First-principles data

HSE06 run on monoclinic zirconium dioxide, Ru(Zr), charge +2, spin 1, about C1 symmetry, nucleus: Zr with 7 O at 2.04 to 2.27 Å, 3.45 Å from the atom with the most spin (remark: not checked against measurements; the ground state is unsure) finished: e²qQ/h (⁹¹Zr) = -28.0 MHz, nuclear quadrupole coupling asymmetry η = 0.40
PBEsol on HSE06 geometries run on HZO (HfZrO₄) (Pc), Al(Hf)-N(O) pair, polar orthorhombic phase, Hf and Zr in alternate (001) planes, charge +3, spin 1/2, on the O site with 2 Hf and 1 Zr at a mean 2.11 Å, about C1 symmetry, nucleus: Zr with 7 O at 2.09 to 2.28 Å, 3.19 Å from the atom with the most spin finished: e²qQ/h (⁹¹Zr) = -30.4 MHz, site spin magnetisation (Voronoi-cell integration) = 0.008 electrons